Calculated properties

When BiAlO3 (Pmc21) is calculated with r2SCAN meta-GGA, the enthalpy of formation is -2.26 eV per atom. We ran r2SCAN meta-GGA on Sc8CoAl2 (Immm) and found that its enthalpy of formation is -0.22 eV per atom. When Ca7MnN6 (Pbcn) is calculated with r2SCAN meta-GGA, the enthalpy of formation is -0.96 eV per atom. We ran r²SCAN+rVV10 on C2H5Cd2N5O8S2 (P-1) and found that its enthalpy of formation is -0.89 eV per atom.